| Compound | Space group | Case | Method | ρλ along the c-axis [10⁻¹⁶ Ω m²] |
|---|---|---|---|---|
| rhombohedral W₃Mo₂ | #166 | - | r²SCAN | 7.774 |
| hexagonal TaP | #194 | on the lattice of VP | GGA-PBEsol | 16.46 |
| rhombohedral Li₃In₂ | #166 | - | RPBE | 21.18 |
| rhombohedral Zr₃CN | #160 | - | r²SCAN+D3(BJ)-ATM | 17.49 |